{"compound": "Cl substituting for Ni at the coincidence interface of NiAl(110) with N-terminated wurtzite AlN(000-1)", "system": "1 solute per 0.93 nm², 8:11 surface unit cell match, twist angle 12.4°, AlN strain 3.7% and -2.7%", "method": "PBEsol", "remark": "not checked against measurements; an idealized interface, with no sites tried inside the AlN; the solute relaxes over 1 Å off that site", "segregation energy at the most stable site, relative to a substitutional site in bulk NiAl (negative = favorable segregation) [eV]": -3.13}
{"compound": "cubic SrTiO3", "space_group": "Pm-3m", "system": "interstitial Pt", "method": "r2SCAN with HSE06 band edges", "remark": "a lower state may be missing; a further charge may be stable", "most positive stable charge [e]": 4, "lowest stable defect charge state [e]": 0.00}
{"compound": "hydroxylated anatase TiO2(001), with 4.7 terminal OH per nm²", "system": "O atom (in C11H19O2Ti; bonded to C and Ti) of the adsorbed product of the step O-Ti(C5Me5)(OMe)2* + H2O → O-Ti(C5Me5)(OH)(OMe)* + MeOH (earlier: Ti(C5Me5)(OMe)3 binds at O-H and loses OMe as MeOH), coverage 0.78 per nm²", "method": "HSE06 ΔSCF on r2SCAN+rVV10 geometries", "remark": "its lab check passed, but had no case like this; the real surface's full reconstruction is left out; the product may have lower forms", "O 1s core-level binding energy (CLBE, from the surface's pre-adsorption vacuum level, aligned to one measured peak) [eV]": 536.92, "O 1s relative binding energy (substrate line set to zero) [eV]": 1.16}
{"compound": "indium gallium oxide (amorphous, 1 In per 2 Ga)", "system": "O atom (bonded to 2 In and 1 Ga; 3.46 Å from the defect) at interstitial H (charge -1; as a hydroxyl; nearest metals Ga at 2.4 Å, Ga at 2.6 Å, In at 2.6 Å, Ga at 2.7 Å and In at 3.0 Å)", "method": "LAK on r2SCAN geometries", "remark": "such values missed their lab check; a learned potential made the glass; metals trap two of the electrons, and in HSE06 such forms are almost never as stable as charge +1", "¹⁷O quadrupole coupling constant (C_Q) [MHz]": 4.23}
{"compound": "nitrogen dangling bond with two Si neighbours and one Ga neighbour plus an added F atom, near the interface of Si3N4 grown on the polar faces of Al0.25Ga0.75N", "system": "1.4 Å into amorphous Si3N4 from interface 1 (metal-polar Al0.25Ga0.75N(0001)/Si3N4)", "method": "TASK", "remark": "one site in one model; one charge is only metastable; the glass itself may hold the carrier; a lower structure may be missing; a nearby site is lower; a lower state of another sort isn't counted; the carrier is trapped on other atoms nearby; the same calculation in HSE06 missed its lab check", "thermodynamic charge-state transition energy (+1/0) from the valence band top of Al0.25Ga0.75N [eV]": 0.25}
{"compound": "wurtzite GaN", "space_group": "P63mc", "system": "Be on Ga's site next to F on N's site, net spin 1 μB at charge 0 and 0 μB at charge -1", "method": "HISS", "remark": "one charge is never the lowest (negative U); from an extrapolated curve; such barriers missed their lab check, and real ones can be far lower", "classical hole-capture energy barrier from the crossing of the configuration-coordinate curves, initial charge -1 [eV]": 1.03}
{"compound": "single Sb atom adsorbed at the B step edge (triangular microfacet) of Au(111)", "method": "transition-state theory on RPBE with r2SCAN+rVV10's prefactor", "remark": "the same calculation in r2SCAN+rVV10 missed its lab check on barriers; only a scale, as the barrier is under 3 kT", "per-path rate constant for adatom hopping on the terrace at 250 °C [s⁻¹]": 2.2e+11, "per-path rate constant for adatom hopping on the terrace at 400 °C [s⁻¹]": 3.7e+11}
{"compound": "indium zinc oxide (amorphous, 1 In per 5 Zn)", "system": "Zn atom (bonded to 5 O; 3.33 Å from the defect) at two interstitial H from a split H2 (charge 0; as one H on metal and a hydroxyl; the metals nearest to either H are Zn at 1.7 Å, Zn at 1.7 Å, Zn at 2.3 Å, Zn at 2.4 Å and Zn at 2.6 Å)", "method": "r2SCAN", "remark": "not checked against measurements; a learned potential made the glass; with the core hole its sign may differ", "Zn 1s binding energy shift without final-state effects, relative to the Zn average in the defect-free film [eV]": 0.13, "change in the atom's initial-state Zn 1s binding energy on introducing the defect [eV]": -0.18}